First-principles data

We ran MS-PBEl on tetragonal TaRhAu2 (space group P4/mmm, tetragonal) (remark: doubtful: it includes the strain energy of another functional's geometry) and found that its enthalpy of formation is -0.05 eV/atom.

We ran DFT-r2SCAN on trigonal Sr3S2Se (space group P-3m1, trigonal) and found that its enthalpy of formation is -2.43 eV/atom.

We ran r²SCAN+rVV10 on trigonal SnPtS4 (space group P3m1, trigonal) (1 + 1 superlattice) (remark: doubtful: it includes the strain energy of another functional's geometry) and found that its enthalpy of formation is -0.54 eV/atom.

We ran PET-OMAD-S (machine-learned potential) on trigonal TiZn2 (space group P-3m1, trigonal) and found that its enthalpy of formation is -0.18 eV/atom.

We ran DFT-PBEsol on Pb2GaNbO6 (space group I4/m) and found that its enthalpy of formation is -1.91 eV/atom.

When monoclinic Cs3RbAu2P2 (space group Pm, monoclinic) is calculated with vdW-DF-cx (remark: doubtful: it includes the strain energy of another functional's geometry), the enthalpy of formation is -0.49 eV/atom.

When trigonal TiTa2SiC4 (space group P3m1, trigonal) is calculated with DFT (LDA) (remark: doubtful: it includes the strain energy of another functional's geometry), the enthalpy of formation is -0.01 eV/atom.

We ran SevenNet-l3i5 (machine-learned potential) on cubic MgScCuZn (space group F-43m, cubic) and found that its enthalpy of formation is -0.27 eV/atom.

When CaMg2NAs (space group P4/mmm) is calculated with DFT-PBEsol, the enthalpy of formation is -0.91 eV/atom.

When orthorhombic Ta2IrCo5 (space group Amm2, orthorhombic) is calculated with DFT-r2SCAN, the enthalpy of formation is -0.17 eV/atom.

We ran DFT-PBEsol on ZrVB4 (space group P6/mmm) and found that its enthalpy of formation is -0.90 eV/atom.

We ran PET-OMAD-S (machine-learned potential) on orthorhombic Y3Ag2 (space group Cmmm, orthorhombic) and found that its enthalpy of formation is -0.21 eV/atom.

We ran DFT (LDA) on TiNbGe4 (space group F222) and found that its enthalpy of formation is -0.49 eV/atom.

We ran DFT-r2SCAN on trigonal Ga3AlN2P2 (space group P3m1, trigonal) and found that its enthalpy of formation is -0.45 eV/atom.

When tetragonal BaAuGaGe2 (space group I-4m2, tetragonal) is calculated with optPBE-vdW, the enthalpy of formation is -0.48 eV/atom.

When MgOsO4 (space group P2/c) is calculated with DFT-HSE06, the enthalpy of formation is -1.41 eV/atom.

We ran DFT (LDA) on tetragonal ZrCoGe2 (space group P4/nmm, tetragonal) and found that its enthalpy of formation is -0.66 eV/atom.

When rhombohedral Sc2ZnO4 (space group R3m, rhombohedral) is calculated with DFT-PBEsol, the enthalpy of formation is -2.91 eV/atom.

When β-aluminum titanate is calculated with r²SCAN+D3(BJ), the enthalpy of formation is -3.32 eV/atom. When Al2TiO5 (Cmcm) is measured, the formation enthalpy is -2625.5 kJ/mol (298 K).

We ran DFT-PBEsol on orthorhombic HfCuAl (space group Immm, orthorhombic) and found that its enthalpy of formation is -0.31 eV/atom.

When rhombohedral LaSc2N (space group R-3m, rhombohedral) is calculated with MS-PBEl, the enthalpy of formation is -0.83 eV/atom.

We ran vdW-DF3-opt2 on monoclinic Cu2In2S3Te (space group C2, monoclinic) and found that its enthalpy of formation is -0.46 eV/atom.

When trigonal SrPbSO6 (space group P312, trigonal) is calculated with r²SCAN+rVV10, the enthalpy of formation is -1.54 eV/atom.

We ran DFT-PBEsol on IrPtAl4 (space group C2/m) and found that its enthalpy of formation is -0.72 eV/atom.